crystal; system; theory; remark; result
Ru(0001) surface with a 1/4 ML p(2×2) oxygen adlayer in hcp hollow sites; "surface Ru atom (bonded to 9 Ru, and to F of the adsorbate; 1.2 Å below the adsorbate-free surface's top heavy atom; one of 2 alike) beside intact adsorbed WF6, adsorbed at a surface density of 0.99 × 10¹⁴ per cm²"; RPBE ΔSCF on r2SCAN+rVV10 geometries; "its lab check passed, but had no case like this; partly dissociated, with a bond stretched by over 18%; a bond of the surface opens"; "core-level Ru 3d5/2 binding energy (from the Fermi level, calibrated to one measured line) 279.89 eV; core-level Ru 3d5/2 binding-energy shift (relative to the substrate's own line) -0.10 eV"
NH3 adsorbed on hydroxylated monoclinic HfO2(-111), with 2.3 terminal OH, 2.3 bridging OH and 2.3 H2O per nm²; coverage 0.76 per nm², intact; r2SCAN+rVV10; -; "deformation energy of the surface 0.23 eV; deformation energy of the adsorbate 0.01 eV; interaction energy of the deformed adsorbate and surface -1.44 eV; nonlocal dispersion term of the adsorption energy -0.17 eV; zero-point energy change on adsorption 0.12 eV; highest harmonic wavenumber of the adsorbate 3576 cm-1"
amorphous phase of InGaZnO4 (3 K/ps quench); "O atom (bonded to 2 In and 1 Ga; to 3 In and 1 Ga without the defect; 1.84 Å from the defect) at interstitial H (charge -1; as a hydroxyl; nearest metals In at 2.5 Å, Zn at 2.6 Å, In at 2.6 Å, Ga at 2.8 Å and Zn at 2.8 Å)"; r2SCAN; "such values missed their lab check; a learned potential made the glass; it may ionize in a larger cell; metals trap two of the electrons, and in HSE06 such forms are almost never as stable as charge +1"; "quadrupole coupling C_Q of ¹⁷O 2.98 MHz; field-gradient asymmetry η 0.39"
gas-phase reaction SiCl(CH3)3 + Si(OOH)(OSiH3)3 → Si(CH3)3(OOSi(OSiH3)3) + HCl; "second reactant: a molecular model of a hydroperoxide; surface modeled: silica"; transition-state theory with Eckart tunneling on r2SCAN-D4//ωB97X-D3(BJ); not checked against measurements; "log10 of the rate constant in cm³ molecule⁻¹ s⁻¹ (100 °C, high-pressure limit) -29.9; log10 of the rate constant in cm³ molecule⁻¹ s⁻¹ (200 °C, high-pressure limit) -27.1; log10 of the rate constant in cm³ molecule⁻¹ s⁻¹ (300 °C, high-pressure limit) -25.3; log10 of the rate constant in cm³ molecule⁻¹ s⁻¹ (400 °C, high-pressure limit) -24.0"
a-Si3N4 slab terminated by NH2 (4.3 nm⁻²) and NH (4.3 nm⁻²); "reaction [C3H4F3S]* + MoCl5 → Cl* + [C3H4F3S]MoCl4 at a full inhibitor layer of CF3C2H4SH (bound by CF3C2H4SH + NH2* → C3H4SF3* + NH3; 3.4 per nm²), 1.16 nm² supercell"; optB88-vdW//r2SCAN+rVV10; "not checked against measurements; its edge-sharing tetrahedra may be unusually reactive; one patch of a glass that a learned potential made; the separated products may be too high; the slab has a lower form"; reaction energy (from the separated reactants to the separated products) -0.22 eV
[In(H2O)6]³⁺ + C6H5N3 ⇌ [In(C6H5N3)(H2O)5]³⁺ + H2O in water; ligand, in any protonation state: benzotriazole; LC-ωPBE-D3(BJ)/SMD//B3LYP-D4 with no outer waters; "the same calculation in ωB97M-V/SMD missed its lab check; the method's mean absolute error on like measurements is 8.8 log units"; log10 of the binding constant at 25 °C 1.6
a-InZnO (In:Zn = 1:3); "O atom (of a hydroxyl; neighbours Zn at 2.04 Å (which has 5 O), Zn at 2.10 Å (4 O), In at 2.32 Å (6 O); H at 0.970 Å; 0.97 Å from the defect) at interstitial H (charge +1; as a hydroxyl; nearest metals Zn at 2.4 Å, Zn at 2.4 Å, Zn at 2.4 Å, In at 2.5 Å and In at 2.7 Å)"; LAK with a full core hole on r2SCAN geometries; "such values missed their lab check; a learned potential made the glass"; "shift of the onset of the O K-edge absorption (relative to the same atom without the defect) 1.95 eV; shift of the centroid of the O K-edge absorption (relative to the same atom without the defect) 0.67 eV"
an isolated pair of neutral Al and Tc atoms; lowest electronic state found, head-on collision, by centre-of-mass energy; scalar-relativistic r2SCAN; "not checked against measurements; r2SCAN's free Tc atom has a configuration that isn't the lowest in CCSD(T)"; "distance of closest approach (at 1 eV) 1.765 Å; distance of closest approach (at 3 eV) 1.673 Å; distance of closest approach (at 10 eV) 1.491 Å; distance of closest approach (at 30 eV) 1.261 Å; distance of closest approach (at 100 eV) 0.995 Å"